DFT results

At the r2SCAN+D3(BJ)-ATM level, OsK2O2Br2Cl2 (Fmmm) (remark: doubtful: the cell and its end members may not have kept one structure) shows a K2OsO2Cl4–K2OsO2Br4 mixing energy (I4/mmm endmembers as reference) of 1.405 meV per atom.